{"formula": "a-SiO2 with a surface OH coverage of 4.1 per nm²", "case": "reaction Si(OH)(OtBu)3 → C12H27O4Si* + H* (by O-H scission, opening one of the surface's Si-O bonds; Si(OH)(OtBu)3 = tris(tert-butoxy)(hydroxy)silane), cell footprint 1.45 nm²", "xc": "r2SCAN+rVV10", "remark": "one patch of a glass that a learned potential made; the slab has a lower form", "H–O separation at the saddle point for the bond that forms [Å]": 1.24, "O–Si separation at the saddle point for the bond that forms [Å]": 1.78, "dTS(O–H) of the bond cleaved in the reaction [Å]": 1.16, "dTS(O–Si) of the bond cleaved in the reaction [Å]": 1.85, "TS imaginary frequency (lower bound) [cm-1]": 971, "ZPE correction to the transition-state energy, relative to the separated reactants [eV]": -0.06}
{"formula": "a-Al2O3 with a surface OH coverage of 7.2 per nm²", "case": "reaction C3H9OSi* + H2O → C3H10OSi + OH* at a full inhibitor layer of (dimethylamino)trimethylsilane (bound by SiMe3(NMe2) + H* → SiC3H9* + C2H7N; 2.7 per nm²), cell footprint 1.11 nm²", "xc": "r2SCAN+rVV10", "remark": "one patch of a glass that a learned potential made; other bonds change too; the slab has a lower form", "H–O separation at the saddle point for the bond that forms [Å]": 1.14, "O–Al separation at the saddle point for the bond that forms [Å]": 1.86, "dTS(O–H) of the bond cleaved in the reaction [Å]": 1.29, "dTS(O–Al) of the bond cleaved in the reaction [Å]": 1.96, "TS imaginary frequency (lower bound) [cm-1]": 551, "ZPE correction to the transition-state energy, relative to the separated reactants [eV]": 0.03}